First-principles data

(100) surface of non-polar orthorhombic (Pbcn) HfO2, with water at a chemical potential of -1.5 eV from a free molecule's energy at 0 K, lowest termination found; r²SCAN+rVV10 (remark: this method missed its lab check); surface energy: 1.59 J/m²
conversion of [CdCl2(H2O)4] to [CdCl2(OH)(H2O)2]⁻ in water by H⁺ dissociation coupled with H2O elimination; ωB97M-V/C-PCM//B3LYP-D4 with no outer waters and a literature proton hydration energy (remark: the same calculation in ωB97M-V/SMD missed its lab check); pKa value at 25 °C: 11.1